| compound | case | method | remark | result |
|---|---|---|---|---|
| clean TiN(100) | surface Ti atom (bonded to 5 N, and to Si of the adsorbate; level with the adsorbate-free surface's top heavy atom) beside the adsorbed product of the step SiH2I2 → SiH2I* + I*, adsorption density 0.86 nm⁻² | r2SCAN ΔSCF on r2SCAN+rVV10 geometries | its lab check passed, but had no case like this; the program warned about the relaxation's electronic state; its calibration, in a metal, may not carry over; the product may have lower forms | core-level Ti 2p3/2 binding energy (from the Fermi level, calibrated to one measured line) 454.85 eV |
| pristine (110) facet of rutile-type TiO$_2$ | surface Ti atom (bonded to 5 O, and to S of the adsorbate; 1.0 Å below the adsorbate-free surface's top heavy atom) beside the adsorbed product of the step H2S → SH* + H* (H2S dissociates at a bond to H), adsorption density 0.87 nm⁻² | HSE06 ΔSCF on r2SCAN+rVV10 geometries | its lab check passed, but had no case like this; its calibration, in a metal, may not carry over; the product may have lower forms; less sure for a transition metal in a compound | core-level Ti 2p3/2 binding energy (from the vacuum level of the adsorbate-free surface, calibrated to one measured line) 463.85 eV |
| surface-hydroxylated bixbyite-structured In$_2$O$_3$(111) bearing 3.4 bridge-bonded OH per nm² | Ti atom (in C6H18N3Ti; bonded to 3 N, and to O of the surface) of the adsorbed product of the step O-H* + Ti(NMe2)4 → O-Ti(NMe2)3* + HNMe2, adsorption density 0.56 nm⁻² | PBEsol ΔSCF on r2SCAN+rVV10 geometries | its lab check passed, but had no case like this; its calibration, in a metal, may not carry over; the product may have lower forms; less sure for a transition metal in a compound | core-level Ti 2p3/2 binding energy (from the vacuum level of the adsorbate-free surface, calibrated to one measured line) 460.20 eV |
| pristine (001) facet of C54-type TiSi$_2$ | surface Ti atom (bonded to 8 Si, and to N of the adsorbate; 0.1 Å above the adsorbate-free surface's top heavy atom; one of 2 alike) beside intact adsorbed HfCp(NMe2)3, adsorption density 0.64 nm⁻² | RPBE ΔSCF on r2SCAN+rVV10 geometries | its lab check passed, but had no case like this; the thin slab distorts; the surface is metastable, as it has a lower form; partly dissociated, with a bond stretched by over 18%; its calibration, in a metal, may not carry over; at best metastable, as a reacted form is lower | core-level Ti 2p3/2 binding energy (from the Fermi level, calibrated to one measured line) 454.07 eV |